Computed values

IrTi2O6(110) in P42/mnm / r2SCAN / work function 6.20 eV
AgSbO3 in Fd-3m, (331) surface / r2SCAN (remark: may be polar) / surface energy 1.33 J/m²
α-Mo3Bi2O12 / derived from HSE06, and from the study of self-trapping (r2SCAN, with the carrier's self-interaction removed), with any spin-orbit correction / calculated band gap, with any spin-orbit shift, less the depth of the self-trapped electron's level 1.95 eV
AmCuO2 in R-3m / r2SCAN / formation energy -2.19 eV per atom